First-principles data

Task: estimate the PBEsol with Hubbard-I f levels result for EuZr4S5 [P-6m2, No. 187].
Answer: theoretical Eg in the Hubbard-I limit (zero or 4f-level-limited) 0.0 eV